Simulation summary

polar orthorhombic (Pca21) ZrO2 with Sc on 6.25% of the cation sites and H on 3.12% of the anion sites, stress-free, one quasi-random Zr30Sc2O62H2 cell by r2SCAN+rVV10 => mean Born effective charge of Sc 3.93 e, mean Born effective charge of Zr 5.35 e, mean Born effective charge of O -2.68 e, mean Born effective charge of H -0.99 e
O-deficient, Sc-doped monoclinic Hf<sub>0.75</sub>Zr<sub>0.25</sub>O<sub>2</sub> (P21/c), 12.5% of cation sites holding Sc and 3.12% of O sites empty for charge neutrality, zero stress, one Hf<sub>21</sub>Zr<sub>7</sub>Sc<sub>4</sub>O<sub>62</sub> special quasirandom structure (SQS) by r2SCAN+rVV10 => mean Born effective charge of Sc 3.87 e, mean Born effective charge of Hf 5.09 e, mean Born effective charge of Zr 5.17 e, mean Born effective charge of O -2.56 e